Simulation summary

[r2SCAN + a Boltzmann size-effect model] tetragonal CaCu2Si2 [I4/mmm, tetragonal], (110)-oriented single crystal, current direction [1-11], completely diffuse boundary scattering at the surfaces (remark: not checked against measurements; its bulk resistivity comes from a calculation that missed its lab check): ρ(295 K) of a square wire, w = h = 5 nm = 27.2 μΩ cm, ρ(295 K) of a square wire, w = h = 10 nm = 17.4 μΩ cm, ρ(295 K) of a square wire, w = h = 20 nm = 12.3 μΩ cm
[r2SCAN + a Boltzmann size-effect model] tetragonal Ag2CaGe2 [I4/mmm, tetragonal], (101)-oriented single crystal, current in the (101) plane at 90° to [010], completely diffuse boundary scattering at the surfaces (remark: not checked against measurements; its bulk resistivity comes from a calculation that missed its lab check): ρ(295 K) of a square wire, w = h = 5 nm = 30.2 μΩ cm, ρ(295 K) of a square wire, w = h = 10 nm = 19.8 μΩ cm, ρ(295 K) of a square wire, w = h = 20 nm = 14.4 μΩ cm
[r2SCAN + a Boltzmann size-effect model] tetragonal HfNi2Si2 [I4/mmm, tetragonal], (110)-oriented single crystal, current in the (110) plane at 90° to [1-10], completely diffuse boundary scattering at the surfaces (remark: not checked against measurements; its bulk resistivity comes from a calculation that missed its lab check): ρ(295 K) of a square wire, w = h = 5 nm = 21.3 μΩ cm, ρ(295 K) of a square wire, w = h = 10 nm = 14.7 μΩ cm, ρ(295 K) of a square wire, w = h = 20 nm = 11.4 μΩ cm
[r2SCAN + a Boltzmann size-effect model] CaRh2Ge2 [I4/mmm], (101) top surface, current along [010], single crystal with fully diffuse surfaces (remark: not checked against measurements; its bulk resistivity comes from a calculation that missed its lab check): ρ(295 K) of a square wire, w = h = 5 nm = 65.2 μΩ cm, ρ(295 K) of a square wire, w = h = 10 nm = 40.7 μΩ cm, ρ(295 K) of a square wire, w = h = 20 nm = 28.3 μΩ cm
[r2SCAN + a Boltzmann size-effect model] L12 NbZn3, monocrystalline, zero surface specularity, mean over crystallographic orientations (remark: not checked against measurements; its bulk resistivity comes from a calculation that missed its lab check): ρ(295 K) of a square wire, w = h = 5 nm = 40.9 μΩ cm, ρ(295 K) of a square wire, w = h = 10 nm = 26.1 μΩ cm, ρ(295 K) of a square wire, w = h = 20 nm = 18.6 μΩ cm, ρ(295 K) of a square wire, w = h = 50 nm = 14.2 μΩ cm
[r2SCAN + a Boltzmann size-effect model] ZrSi2-type Ge2Lu, (110)-oriented single crystal, current direction [001], completely diffuse boundary scattering at the surfaces (remark: not checked against measurements; its bulk resistivity comes from a calculation that missed its lab check): ρ(295 K) of a square wire, w = h = 5 nm = 33.4 μΩ cm, ρ(295 K) of a square wire, w = h = 10 nm = 24.5 μΩ cm, ρ(295 K) of a square wire, w = h = 20 nm = 20.2 μΩ cm
[r2SCAN + a Boltzmann size-effect model] tetragonal Co2Si2Y [I4/mmm, tetragonal], (100)-oriented single crystal, current in the (100) plane at 90° to [010], completely diffuse boundary scattering at the surfaces (remark: not checked against measurements; its bulk resistivity comes from a calculation that missed its lab check): ρ(295 K) of a square wire, w = h = 5 nm = 23.0 μΩ cm, ρ(295 K) of a square wire, w = h = 10 nm = 15.5 μΩ cm, ρ(295 K) of a square wire, w = h = 20 nm = 11.6 μΩ cm
[r2SCAN + a Boltzmann size-effect model] MnP-type palladium monosilicide, (011)-oriented single crystal, current in the (011) plane at 90° to [100], completely diffuse boundary scattering at the surfaces (remark: not checked against measurements; its bulk resistivity comes from a calculation that missed its lab check): ρ(295 K) of a square wire, w = h = 5 nm = 49.6 μΩ cm, ρ(295 K) of a square wire, w = h = 10 nm = 32.4 μΩ cm, ρ(295 K) of a square wire, w = h = 20 nm = 24.0 μΩ cm